First-principles data

Task: estimate the r2SCAN+rVV10 result for BaAlGeH [P3m1, no. 156].
Answer: calculated Kane energy E_P of the lowest direct interband transition 1.14 eV

Q: What does r2SCAN+rVV10 give for Ba2AuInO5 [P4/mmm, no. 123]?
A: The calculated Kane energy E_P of the lowest direct interband transition is 0.00 eV.

Q: What does r2SCAN+rVV10 give for K4BeP2 [R-3m]?
A: The calculated Kane energy E_P of the lowest direct interband transition is 0.00 eV and the calculated absorption onset relative to the band gap is 0.77 eV.

Q: What does r²SCAN give for Na7Sn2I11 [C2/m] (gap: HSE06, wavelength: 589, thickness: 500)?
A: The calculated Kane energy E_P of the lowest direct interband transition is 3.92 eV.

Task: estimate the r²SCAN result for K2Na3Au5H15 [Fmmm, no. 69].
Answer: calculated Kane energy E_P of the lowest direct interband transition 5.82 eV

Q: What does r2SCAN+rVV10 give for Ba2CdTe3 [Pnma, no. 62]?
A: The calculated Kane energy E_P of the lowest direct interband transition is 0.00 eV.

Task: estimate the r2SCAN+rVV10 result for Li2Br3O2(ClO2) [P1] (gap: HSE06, wavelength: 589, thickness: 500).
Answer: calculated Kane energy E_P of the lowest direct interband transition 0.01 eV

Task: estimate the r2SCAN+rVV10 result for Ca2SnSe4 [Cmmm, no. 65].
Answer: calculated Kane energy E_P of the lowest direct interband transition 0.46 eV

Task: estimate the r²SCAN result for Ca2PBr [R-3m, no. 166].
Answer: calculated Kane energy E_P of the lowest direct interband transition 1.02 eV and calculated absorption onset relative to the band gap 0.29 eV

Task: estimate the r²SCAN result for In2(BF4)F [P-1, no. 2].
Answer: calculated Kane energy E_P of the lowest direct interband transition 3.56 eV

Task: estimate the r2SCAN+rVV10 result for NbOBrCl [C2, no. 5].
Answer: calculated Kane energy E_P of the lowest direct interband transition 0.00 eV

Task: estimate the r2SCAN+rVV10 result for ScSiTe3 [R-3, no. 148].
Answer: calculated Kane energy E_P of the lowest direct interband transition 0.19 eV and calculated absorption onset relative to the band gap 0.43 eV

Q: What does r²SCAN give for AgSiF5 [I-4, no. 82] (gap: HSE06, wavelength: 589, thickness: 500)?
A: The calculated Kane energy E_P of the lowest direct interband transition is 0.02 eV.

Task: estimate the r²SCAN result for Ba2AuO3 [C2/m].
Answer: calculated Kane energy E_P of the lowest direct interband transition 3.17 eV and calculated absorption onset relative to the band gap 0.13 eV

Q: What does r2SCAN+rVV10 give for Cd2ZnTe3 [C2, no. 5]?
A: The calculated Kane energy E_P of the lowest direct interband transition is 12.91 eV and the calculated absorption onset relative to the band gap is 0.07 eV.

Task: estimate the r²SCAN result for Pb2O3 [R-3].
Answer: calculated Kane energy E_P of the lowest direct interband transition 1.42 eV and calculated absorption onset relative to the band gap 0.36 eV

Q: What does r²SCAN give for SrSeBr [P21/c, no. 14] (gap: HSE06, wavelength: 589, thickness: 500)?
A: The calculated Kane energy E_P of the lowest direct interband transition is 5.10 eV.

Task: estimate the r2SCAN+rVV10 result for RbAuI3 [C2/m, no. 12].
Answer: calculated Kane energy E_P of the lowest direct interband transition 2.48 eV

Q: What does r²SCAN give for Rb2Br3ClF2 [I4mm, no. 107] (gap: HSE06, wavelength: 589, thickness: 500)?
A: The calculated Kane energy E_P of the lowest direct interband transition is 0.04 eV.

Q: What does r²SCAN give for Sr2MgWO6 [I4/m, no. 87]?
A: The calculated Kane energy E_P of the lowest direct interband transition is 0.00 eV.

Q: What does r²SCAN give for Cs2CdZrSe4 [Fddd, no. 70]?
A: The calculated Kane energy E_P of the lowest direct interband transition is 0.01 eV.

Task: estimate the r²SCAN result for Sn3O4 [P21/c, no. 14].
Answer: calculated Kane energy E_P of the lowest direct interband transition 0.00 eV

Q: What does r2SCAN+rVV10 give for ordered BiI0.5Cl0.5 [C2/m, no. 12] (gap: HSE06, wavelength: 589, thickness: 500)?
A: The calculated Kane energy E_P of the lowest direct interband transition is 1.21 eV.

Q: What does r2SCAN+rVV10 give for NaTaN2 [R-3m, no. 166]?
A: The calculated Kane energy E_P of the lowest direct interband transition is 3.90 eV.

Q: What does r2SCAN+rVV10 give for 6H hexagonal perovskite Ba3SrTa2O9 (gap: G0W0, wavelength: 233, thickness: 500)?
A: The calculated Kane energy E_P of the lowest direct interband transition is 0.00 eV.

Q: What does r2SCAN+rVV10 give for SnICl [Pnma]?
A: The calculated Kane energy E_P of the lowest direct interband transition is 0.43 eV.

Q: What does r2SCAN+D4 give for Ge4Te3I2 [P-3m1]?
A: The calculated Kane energy E_P of the lowest direct interband transition is 8.75 eV and the calculated absorption onset relative to the band gap is 0.02 eV.

Task: estimate the r2SCAN+rVV10 result for 2H-LiNbSe2.
Answer: calculated Kane energy E_P of the lowest direct interband transition 2.64 eV

Q: What does r2SCAN+rVV10 give for GeSe [Cmc21]?
A: The calculated Kane energy E_P of the lowest direct interband transition is 1.33 eV.

Q: What does r2SCAN+rVV10 give for YOBr3 [Cmc21, no. 36]?
A: The calculated Kane energy E_P of the lowest direct interband transition is 0.00 eV.

Task: estimate the r2SCAN+rVV10 result for MgCdSn2P4 [I-4, no. 82].
Answer: calculated Kane energy E_P of the lowest direct interband transition 3.62 eV and calculated absorption onset relative to the band gap 0.10 eV

Task: estimate the r2SCAN+rVV10 result for CdInGaSe4 [I-4, no. 82].
Answer: calculated Kane energy E_P of the lowest direct interband transition 5.01 eV and calculated absorption onset relative to the band gap 0.10 eV